AMSET (r²SCAN's bands fitted to HSE06's, with spin-orbit coupling) gives TlNbCl₆ [#148] (temperature: 300, bands: hse06, carriers: holes, doping: 19) a polar optical phonon (POP) fraction of intrinsic hole scattering at room temperature of 98 %, a Fröhlich scattering rate for holes in the pristine material at room temperature of 857.4 per ps and a Seebeck coefficient calculated with AMSET at room temperature and a hole concentration of 10¹⁹ cm⁻³ of 482 uV/K. AMSET (r²SCAN's bands fitted to HSE06's, with spin-orbit coupling) predicts that InSbO₄ [#109] (temperature: 300, bands: hse06, carriers: holes, doping: 19) has a polar optical phonon (POP) fraction of intrinsic hole scattering at room temperature of 98 %, a Fröhlich scattering rate for holes in the pristine material at room temperature of 81.0 per ps, a hole conductivity σ_p from AMSET (10¹⁹ holes/cm³, 300 K) of 18 S/cm and a Seebeck coefficient calculated with AMSET at room temperature and a hole concentration of 10¹⁹ cm⁻³ of 335 uV/K. AMSET (r²SCAN's bands fitted to HSE06's, with spin-orbit coupling) predicts that Be₃PdS₄ [#131] (temperature: 300, bands: hse06, carriers: holes, doping: 19) has a polar optical phonon (POP) fraction of intrinsic hole scattering at room temperature of 94 %, a μ_p from AMSET at room temperature and 10¹⁹ holes/cm³ of 18 cm² V⁻¹ s⁻¹, a hole conductivity σ_p from AMSET (10¹⁹ holes/cm³, 300 K) of 28 S/cm and a Seebeck coefficient calculated with AMSET at room temperature and a hole concentration of 10¹⁹ cm⁻³ of 493 uV/K. AMSET (r²SCAN's bands fitted to HSE06's, with spin-orbit coupling) predicts that BiAlBr₆ [#146] (temperature: 300, bands: hse06, carriers: holes, doping: 19) has a polar optical phonon (POP) fraction of intrinsic hole scattering at room temperature of 94 %, a Fröhlich scattering rate for holes in the pristine material at room temperature of 348.3 per ps and a Seebeck coefficient calculated with AMSET at room temperature and a hole concentration of 10¹⁹ cm⁻³ of 403 uV/K.